First-principles data

With TPSS, we obtain for cubic Mo<sub>3</sub>SiC<sub>4</sub> in P-43m a density of states within about 0.2 eV of the Fermi energy of 0.682 states/eV per atom.